[r²SCAN] orthorhombic Na₂UO₄ (space group Pbam): sodium phonon band centre = 184 cm-1, uranium phonon band centre = 160 cm-1, oxygen phonon band centre = 384 cm-1
[r2SCAN+U+rVV10] rhombohedral Mn₃PtO₈ (space group R3̄m), at 600 K: upper cut-off frequency enclosing 50% of the integrated spectral thermal conductivity κ(ω) for 100 nm grains = 112 cm-1, upper cut-off frequency enclosing 90% of the integrated spectral thermal conductivity κ(ω) for 100 nm grains = 311 cm-1
[r2SCAN+rVV10 and r2SCAN] BaCaMgP2 (space group Cmc21): peak electromechanical coupling k² of the shear thickness mode = 7.5 %, maximum effective transverse piezoelectric coefficient e31,f = 0.87 C m⁻², maximum piezoelectric energy-harvesting figure of merit (FOM) = 4.7 GPa
[r2SCAN+rVV10 and r2SCAN] monoclinic Cs₂Hg₃I₈·H₂O (space group Cm): elastic modulus c11 = 22.9 GPa, elastic modulus c12 = 9.2 GPa, elastic modulus c13 = 6.7 GPa, elastic modulus c22 = 21.4 GPa, elastic modulus c23 = 8.0 GPa, elastic modulus c33 = 20.4 GPa